1. GaAl<sub>2</sub>As<sub>3</sub>, (100)-oriented slab, thickness ≈ 10 Å, indexed as {110} in the underlying cubic cell, Sb substituted for the outermost As: HSE06@PBE VBM depth below vacuum 5.0 eV